DFT results

When Fr2Fe3F8 (C2/m) is calculated with r2SCAN+U, the V/N is 19.0 Å3/atom. When YbBi2S4 (Pnma) is calculated with DFT-r2SCAN, the V/N is 23.9 Å3/atom.